First-principles data

Task: estimate the DFT (PBEsol) result for θ-CuAl$_{2}$ with S substituted on Al sites at the (112)[1$\bar{1}$0] symmetric tilt grain boundary (solute concentration at the boundary of 1 atom/0.83 nm²) (remark: not checked against measurements).
Answer: energy of the solute at its most stable segregation site minus that on a substitutional site in bulk CuAl$_{2}$ -0.42 eV